vacuum-separated Hf0.5Zr0.5O2 (111) slab containing 5 cation layers and constructed from the monoclinic structure (space group P21/c), alternating Hf/Zr layers, coverage of 3 H2O per 49 Å² surface cell on each side by r2SCAN+rVV10 (remark: not checked against measurements) → surface stress along the cell's 7.29 Å edge (positive if tensile) 1.76 N/m, surface stress perpendicular to the cell's 7.29 Å edge (positive if tensile) -0.35 N/m, magnitude of the shear surface stress along the cell's 7.29 Å edge 0.64 N/m
amorphous In-Ga-Zn-O (In:Ga:Zn = 5:1:6), Zn atom (bonded to 3 O; to 4 O without the defect; 1.88 Å from the defect) at an O vacancy (charge 0; the missing O was bonded to 1 In and 3 Zn; nearest metals In at 1.5 Å, Zn at 1.8 Å, Zn at 1.9 Å, Zn at 2.6 Å and Zn at 3.0 Å) by r2SCAN (remark: such values missed their lab check; a learned potential made the glass; the sign means little, as η is near 1) → quadrupole coupling C_Q of ⁶⁷Zn -22.3 MHz, field-gradient asymmetry η 0.97
undoped tetragonal Hf0.5Zr0.5O2 (P42/nmc) with charge-uncompensated vacancies on 1.56% of O sites, in-plane lattice fixed to the polar phase's (001) plane at 0% biaxial strain, most stable orientation of this phase, one Hf16Zr16O63 special quasirandom structure by r2SCAN+rVV10 (remark: this method missed its lab check) → mean static permittivity (at fixed strain) 67.8, static permittivity normal to the film (at fixed strain, with its fourfold axis in the film's plane) 93.6, lowest principal static permittivity (at fixed strain) 17.5, middle principal static permittivity (at fixed strain) 84.7, highest principal static permittivity (at fixed strain) 101.3
rutile TiO2 with 2 Ti replaced by La and 1 oxygen vacancy in a supercell of 16 formula units, lowest-energy config. found, stress σ = 0, s.g. P1 by r2SCAN+rVV10 (remark: not checked against measurements; the rutile cell is partly reconstructed; the rutile cell can't hold a distortion that may lower it) → effective coordination number of La 6, largest displacement of La from its ideal site 0.33 Å, largest displacement of O from its ideal site 0.67 Å